First-principles data

Within r2SCAN+rVV10, polar orthorhombic (Pca21) HfO2 with Lu on 6.25% of the cation sites and compensating vacancies on 1.56% of the O sites (clamped to the polar phase's (001) plane at -2% biaxial strain, in its own lowest orientation, one quasi-random Hf30Lu2O63 cell) (remark: not checked against measurements) is found to have a shortest pseudocubic lattice parameter of 4.929 Å, an intermediate pseudocubic lattice constant of 5.134 Å and a longest pseudocubic axis of 5.260 Å.
Within r²SCAN, orthorhombic antipolar ZrO₂ (space group No. 61, Pbca) containing strontium on 6.25% of its cation sites and charge-balancing oxygen vacancies on 3.12% of its O sites (epitaxial constraint: polar phase (111), biaxial strain 0%, orientation of lowest energy for this phase, 1 SQS, Zr₃₀Sr₂O₆₂) (remark: not checked against measurements) is found to have a shortest pseudocubic lattice parameter of 5.065 Å, an intermediate pseudocubic lattice constant of 5.184 Å and a longest pseudocubic axis of 5.291 Å.